Computed values

Calculations on AlScO3 perovskite with AFQMC on cohesion (with the RPA's size correction) yield an atomisation energy per atom calculated with AFQMC of 6.75 eV per atom and a correlation fraction of the cohesive energy (E_coh^corr/E_coh) of 30 %.